Calculated properties

We ran PBEsol on the point defect Zn_i in bixbyite indium(III) oxide (Ia-3) (charge state +2) and found that its d(Zn–In) for the 2nd–4th nearest In atoms is 2.67 Å and its bond-stretching force constant between zinc and each of its 2nd to 4th closest indium atoms is 5.1 eV/Å².

We ran DD-PBE0 on O_i in a-In-Ga-O (In:Ga = 2:1) (at a site where it rests at charge 0 as a peroxide ion, with O bonded to Ga at 2.14 Å, In at 2.24 Å, In at 2.44 Å, and O bonded to Ga at 2.05 Å, In at 2.23 Å, In at 2.40 Å, In at 2.63 Å) (remark: a learned potential made the glass; not checked against measurements, and a related check on crystals missed; a single hole may be bound too weakly; one site in one model) and found that its (0/-1) acceptor level below the conduction band is 1.26 eV, its (-1/-2) double acceptor level below the conduction band is 1.84 eV, its (0/-1) acceptor level above the valence band is 2.04 eV and its (-1/-2) double acceptor level above the valence band is 1.45 eV.